First-principles data

V<sub>3</sub>Cr<sub>4</sub>Si<sub>2</sub>B<sub>10</sub> (Cmmm) | DFT (PBE) | volume per atom: 8.4 Å³/atom